Simulation summary

We ran r2SCAN+rVV10 on the ligand transfer F* + Al(C2H5)3 → C2H5* + AlF(C2H5)2, which hands C2H5 to a top Ga atom (originally bonded to 5 F) on GaF₃(01-12) at its fivefold site (2.01 nm² supercell) and found that its r(C-Ga) at the TS, bond formed is 2.24 Å, its r(Al-F) at the TS, bond formed is 2.81 Å, its interatomic Al-C distance in the activated complex (bond cleaved by the reaction) is 2.10 Å, its F-Ga interatomic distance at the saddle point, shorter of two bonds the reaction breaks is 1.86 Å, its F-Ga interatomic distance at the saddle point, longer of two bonds the reaction breaks is 1.97 Å and its lower bound for the TS imaginary mode (magnitude) is 324 1/cm.